Calculated properties

[r2SCAN] Sr2Ir3ZnGe4 (P-4m2): resistivity times mean free path along worst axis = 36.2 ×10⁻¹⁶ Ω m²
[r2SCAN] TiCuB (Cmcm, #63): colour CIELAB (L*) = 76, colour CIELAB (a*) = -1, colour CIELAB (b*) = 2, colour CIELAB (C*) = 2
[r²SCAN+rVV10 shifted to the HSE06 gap] UHSI (R3m): calculated onset above band gap = 0.28 eV, onset of direct absorption at 10 per μm = 2.71 eV, direct absorption at 589 nm = 0.00 per μm, efficiency of an ideal solar cell 0.5 μm thick by direct absorption = 8.2 %
[r2SCAN] PtCu2Zn3 (P-3m1, #164): interband ε2 (0.5 eV) = 106, interband ε2 (0.75 eV) = 33, interband ε2 (1 eV) = 14, interband ε2 (1.25 eV) = 9.1, interband ε2 (1.5 eV) = 6.2, interband ε2 (2 eV) = 2.9
[HSE06] LiMoP2O7 (P21): calculated band gap = 3.86 eV
[r2SCAN] Ca2PdH6 (I4/mmm, #139) (remark: metallic, and in good metals electrons carry most of the heat): bulk over shear modulus = 1.47, longitudinal sound speed = 5.98 km/s, transverse sound speed = 3.57 km/s, mean sound speed = 3.95 km/s, Debye temperature = 547 K, minimum lattice thermal conductivity = 1.6 W/(m K)
[r2SCAN] EuSiN2 (I-42d, #122): nearest neighbours (Si–N) = 1.75 Å, nearest neighbours (Eu–N) = 2.58 Å
[r2SCAN] V12W3Mo (P4/mmm, #123): plasma frequency = 6.34 eV, rms Fermi velocity = 4.22 ×10⁵ m/s, resistivity times mean free path = 5.77 ×10⁻¹⁶ Ω m², lowest plasma frequency = 5.90 eV, highest plasma frequency = 6.55 eV, resistivity times mean free path along best axis = 5.37 ×10⁻¹⁶ Ω m²
[r2SCAN] TaCrRh6 (P4/mmm, #123): volume = 14.0 Å³/atom
[r2SCAN] LaZn5 (Cmmm, #65): mean Bader charge (La) = 1.32 e, mean Bader charge (Zn) = -0.26 e
[r2SCAN] Mo3Ru2N (P4132, #213): absorption of a small sphere in water (400 to 700 nm) = 7.9 μm²/μm³, absorption of a small sphere in water (700 to 1350 nm) = 2.6 μm²/μm³
[r2SCAN] Pr2Co2Al (C2/c): interband ε2 (0.5 eV) = 70, interband ε2 (0.75 eV) = 54, interband ε2 (1 eV) = 43, interband ε2 (1.25 eV) = 38, interband ε2 (1.5 eV) = 34, interband ε2 (2 eV) = 25
[r2SCAN] Ba6Sr3Pd (R-3m, #166): nearest neighbours (Ba–Pd) = 3.14 Å, nearest neighbours (Sr–Sr) = 4.40 Å
[r²SCAN+rVV10] NiZrSnS3 (Cmcm): permittivity at 633 nm (ε1) = 13, permittivity at 633 nm (ε2) = 19
[r²SCAN+rVV10] C22H16Cl4CuS18 (P-1, #2): electrons per atom (filled shells, Cl 3p) = 5.6, band centre from the valence band top (filled shells, Cl 3p) = -2.04 eV
[HSE06] α-NaAlH4: calculated least direct gap = 5.96 eV, calculated band gap with spin-orbit coupling = 5.81 eV
[r2SCAN] Rb2ReF7 (C2/c, #15): nearest neighbours (Re–F) = 1.94 Å, nearest neighbours (Rb–F) = 2.74 Å
[r²SCAN+U] Ba8CoTi3Si8O32 (P4, #75): bulk over shear modulus = 2.20, longitudinal sound speed = 5.70 km/s, transverse sound speed = 3.04 km/s, mean sound speed = 3.39 km/s, Debye temperature = 413 K, minimum lattice thermal conductivity = 1.1 W/(m K)
[r2SCAN] Y2ScAgN (P4/mmm, #123): electrons per atom (filled shells, Y 4d) = 2.0, band centre from the Fermi level (filled shells, Y 4d) = -1.98 eV, electrons per atom (filled shells, Sc 3d) = 1.6, band centre from the Fermi level (filled shells, Sc 3d) = -2.11 eV, electrons per atom (filled shells, Ag 4d) = 9.7, band centre from the Fermi level (filled shells, Ag 4d) = -4.81 eV
[r2SCAN] Fe2CoSi (Pmmm): electrons per atom (filled shells, Fe 3d) = 6.8, band centre from the Fermi level (filled shells, Fe 3d) = -2.63 eV, electrons per atom (filled shells, Co 3d) = 7.9, band centre from the Fermi level (filled shells, Co 3d) = -2.33 eV, electrons per atom (filled shells, Si 3p) = 3.1, band centre from the Fermi level (filled shells, Si 3p) = -4.92 eV
[r²SCAN+rVV10 shifted to the HSE06 gap] Rb2LiNbSe4 (Fddd, #70): calculated onset above band gap = 0.11 eV, onset of direct absorption at 10 per μm = 2.89 eV, direct absorption at 589 nm = 0.00 per μm, efficiency of an ideal solar cell 0.5 μm thick by direct absorption = 10.6 %
[r²SCAN+U] CrMoO4F (P4/nmm, #129): largest spin moment within a sphere = 2.38 μB
[r²SCAN+U+rVV10] Tl2MgMnBr6 (P21/c, #14): electrons per atom (filled shells, Tl 6s) = 2.0, band centre from the valence band top (filled shells, Tl 6s) = -3.27 eV, electrons per atom (filled shells, Tl 6p) = 0.8, electrons per atom (filled shells, Mn 3d) = 5.2, band centre from the valence band top (filled shells, Mn 3d) = -3.36 eV, electrons per atom (filled shells, Br 4p) = 5.6
[r2SCAN] Rh3ZnB (P63/mmc): bulk modulus = 205 GPa